Computed values

[DD-RSH-CAM] rhombohedral AlF3, substitutional indium impurity at the aluminum site (InAl) (remark: this charge state isn't settled): nearest-neighbour In–F distance, charge state +1 = 1.94 Å, displacement of In from the lattice site in charge state +1 = 0.23 Å, nearest-neighbour In–F distance, charge state 0 = 2.00 Å, displacement of In from the lattice site in charge state 0 = 0.00 Å, nearest-neighbour In–F distance, charge state -2 = 2.14 Å, displacement of In from the lattice site in charge state -2 = 0.69 Å